Simulation summary

Formula & Case & Functional & Remark & ²H quadrupole coupling constant C_Q [MHz] & η$_{Q}$ \\
\hline
amorphous InGaZnO4 & H atom (neighbours In at 1.73 Å (which has 4 O); nearest O at 2.42 and 2.49 Å) at interstitial H (charge -1; as H on metal; nearest metals In at 1.7 Å, Ga at 2.4 Å, In at 2.6 Å, In at 3.1 Å and In at 3.2 Å) & HSE06 on r²SCAN geometries & such values missed their lab check, which had only other elements; a learned potential made the glass; usually not the lowest form at this charge & 0.065 & 0.10 \\